Relaxed structures from a DFT study of the reaction CH3CH2I* → C2H5* + I* on Ir(111) precovered with 3.1 acac per nm²

They can include metastable forms and reference structures, such as a clean host or a free molecule. Learned potentials proposed many of the starting structures, and made any amorphous part.

A slab (C25H35Ir150O10), relaxed in rev-vdW-DF2 with the first 100 atoms held:
220
Lattice="13.643 0 0 -6.8215 11.8152 0 0 0 30" pbc="T T F"
Ir 1.364 0.788 6
Ir 4.093 0.788 6
Ir 6.821 0.788 6
Ir 9.55 0.788 6
Ir 12.279 0.788 6
Ir 0 3.151 6
Ir 2.729 3.151 6
Ir 5.457 3.151 6
Ir 8.186 3.151 6
Ir 10.914 3.151 6
Ir -1.364 5.514 6
Ir 1.364 5.514 6
Ir 4.093 5.514 6
Ir 6.822 5.514 6
Ir 9.55 5.514 6
Ir -2.729 7.877 6
Ir 0 7.877 6
Ir 2.729 7.877 6
Ir 5.457 7.877 6
Ir 8.186 7.877 6
Ir -4.093 10.24 6
Ir -1.364 10.24 6
Ir 1.364 10.24 6
Ir 4.093 10.24 6
Ir 6.822 10.24 6
Ir 0 0 8.228
Ir 2.729 0 8.228
Ir 5.457 0 8.228
Ir 8.186 0 8.228
Ir 10.914 0 8.228
Ir -1.364 2.363 8.228
Ir 1.364 2.363 8.228
Ir 4.093 2.363 8.228
Ir 6.822 2.363 8.228
Ir 9.55 2.363 8.228
Ir -2.729 4.726 8.228
Ir 0 4.726 8.228
Ir 2.729 4.726 8.228
Ir 5.457 4.726 8.228
Ir 8.186 4.726 8.228
Ir -4.093 7.089 8.228
Ir -1.364 7.089 8.228
Ir 1.364 7.089 8.228
Ir 4.093 7.089 8.228
Ir 6.821 7.089 8.228
Ir -5.457 9.452 8.228
Ir -2.729 9.452 8.228
Ir 0 9.452 8.228
Ir 2.729 9.452 8.228
Ir 5.457 9.452 8.228
Ir 0 1.575 10.456
Ir 2.729 1.575 10.456
Ir 5.457 1.575 10.456
Ir 8.186 1.575 10.456
Ir 10.914 1.575 10.456
Ir -1.364 3.938 10.456
Ir 1.364 3.938 10.456
Ir 4.093 3.938 10.456
Ir 6.822 3.938 10.456
Ir 9.55 3.938 10.456
Ir -2.729 6.301 10.456
Ir 0 6.301 10.456
Ir 2.729 6.301 10.456
Ir 5.457 6.301 10.456
Ir 8.186 6.301 10.456
Ir -4.093 8.665 10.456
Ir -1.364 8.665 10.456
Ir 1.364 8.665 10.456
Ir 4.093 8.665 10.456
Ir 6.821 8.665 10.456
Ir -5.457 11.027 10.456
Ir -2.729 11.027 10.456
Ir 0 11.027 10.456
Ir 2.729 11.027 10.456
Ir 5.457 11.027 10.456
Ir 1.364 0.788 12.684
Ir 4.093 0.788 12.684
Ir 6.821 0.788 12.684
Ir 9.55 0.788 12.684
Ir 12.279 0.788 12.684
Ir 0 3.151 12.684
Ir 2.729 3.151 12.684
Ir 5.457 3.151 12.684
Ir 8.186 3.151 12.684
Ir 10.914 3.151 12.684
Ir -1.364 5.514 12.684
Ir 1.364 5.514 12.684
Ir 4.093 5.514 12.684
Ir 6.822 5.514 12.684
Ir 9.55 5.514 12.684
Ir -2.729 7.877 12.684
Ir 0 7.877 12.684
Ir 2.729 7.877 12.684
Ir 5.457 7.877 12.684
Ir 8.186 7.877 12.684
Ir -4.093 10.24 12.684
Ir -1.364 10.24 12.684
Ir 1.364 10.24 12.684
Ir 4.093 10.24 12.684
Ir 6.822 10.24 12.684
Ir 0 0.005 14.927
Ir 8.187 0.009 14.9
Ir 10.907 0.026 14.933
Ir -1.355 2.372 14.905
Ir 1.361 2.369 14.897
Ir 4.082 2.356 14.873
Ir 6.822 2.361 14.887
Ir -2.714 4.737 14.947
Ir 0.007 4.721 14.928
Ir 2.713 4.744 14.921
Ir 5.468 4.719 14.901
Ir 8.179 4.716 14.912
Ir -4.09 7.084 14.91
Ir -1.376 7.091 14.921
Ir 1.365 7.113 14.931
Ir 4.077 7.104 14.924
Ir 6.812 7.113 14.89
Ir -2.734 9.419 14.918
Ir 0 9.447 14.893
Ir 2.746 9.482 14.93
Ir 5.453 9.468 14.899
Ir -4.122 11.775 14.917
Ir -1.378 11.796 14.867
Ir 9.559 2.382 14.958
Ir 8.181 9.436 14.951
Ir 5.4 1.538 17.044
Ir 4.093 3.91 17.047
Ir 5.436 6.267 17.045
Ir -0.061 11.054 17.032
Ir 2.763 1.543 17.052
Ir 0.053 1.58 17.121
Ir 8.15 1.571 17.111
Ir 10.914 1.606 17.112
Ir 1.392 3.944 17.105
Ir 6.76 3.908 17.12
Ir 9.532 3.978 17.108
Ir -2.672 6.32 17.119
Ir 0.005 6.303 17.11
Ir 2.738 6.322 17.143
Ir 8.136 6.283 17.062
Ir 6.822 8.606 17.089
Ir 1.4 8.716 17.059
Ir -5.442 11.011 17.146
Ir -2.723 10.996 17.079
Ir 5.461 11.044 17.089
Ir 2.704 11.059 17.117
Ir -1.355 3.904 17.191
Ir -4.072 8.599 17.219
Ir -1.286 8.679 17.25
Ir 4.148 8.7 17.199
O 1.04 8.921 19.027
O 11.131 2.054 19.081
C -1.437 2.937 19.147
C 8.391 6.459 19.114
O -2.895 6.756 19.108
O 6.307 8.441 19.062
C 5.091 9.116 19.137
C 5.44 10.628 19.132
C 8.159 1.562 19.238
C -0.169 2.044 19.181
O 1.539 3.714 19.213
O 9.352 4.247 19.203
O 2.44 6.319 19.23
C 0.048 6.754 19.154
C -4.073 7.473 19.151
C -0.183 8.296 19.166
O 2.494 11.273 19.233
O 6.646 3.411 19.319
O -5.78 10.946 19.262
H 9.003 2.274 19.391
C 6.898 2.21 19.648
H 7.502 6.891 19.592
H 4.666 11.217 19.648
C 1.036 2.658 19.705
H -0.788 6.281 19.682
H -0.428 1.147 19.758
C 8.771 5.2 19.776
C 1.34 6.436 19.817
C 6.752 10.808 19.826
C 8.664 0.319 19.867
H -2.291 4.65 20.21
H 4.166 7.512 20.219
H 3.211 9.025 20.205
H -3.547 9.338 20.166
H -1.239 9.873 20.206
H 5.853 0.43 20.304
H 4.878 1.935 20.283
C -4.184 8.456 20.306
C 4.226 8.607 20.272
C -1.558 3.851 20.36
C -0.888 8.847 20.392
H 8.418 8.784 20.383
C 5.868 1.512 20.498
H 2.131 1.09 20.619
H -0.588 4.308 20.591
H -1.733 8.216 20.675
C 1.73 2.079 20.901
H 2.557 2.729 21.214
H -1.869 3.237 21.229
C 8.497 5.047 21.242
H -0.163 8.874 21.229
C 1.392 6.335 21.316
H -3.9 7.955 21.252
H 4.664 8.885 21.25
C 6.768 10.768 21.332
C 8.57 0.091 21.352
H 7.41 5.121 21.404
H 6.097 1.674 21.566
H 8.867 4.082 21.613
H 2.204 5.662 21.624
H 0.862 11.285 21.563
H 1.023 1.925 21.732
H 0.433 6.009 21.737
H 1.611 7.342 21.713
H 6.55 9.737 21.655
H -5.894 11.06 21.724
H 2.632 11.348 21.69
H 5.977 11.412 21.747
H 8.969 5.871 21.8
H 8.475 1.033 21.906
